Calculated properties

| crystal | space group | theory | mean atomic volume [Å3/atom] |
|---|---|---|---|
| ScCoPtAg | Pmmm | PET-OMat-S (machine-learned potential) | 15.6 |